Simulation summary

| Formula | System | Functional | Remark | Core-level Ru 3d5/2 binding energy (from the Fermi level, calibrated to one measured line) [eV] | Core-level Ru 3d5/2 binding-energy shift (relative to the substrate's own line) [eV] |
|---|---|---|---|---|---|
| Ru(0001) slab with an ordered (2×2) overlayer of O adatoms in threefold hcp positions (¼ monolayer) | surface Ru atom (bonded to 9 Ru, and to C of the adsorbate; 1.2 Å below the adsorbate-free surface's top heavy atom) beside intact adsorbed (2,4-dimethylpentadienyl)(ethylcyclopentadienyl)ruthenium, 0.99 nm⁻² coverage | RPBE ΔSCF on r2SCAN+rVV10 geometries | its lab check passed, but had no case like this | 279.62 | -0.38 |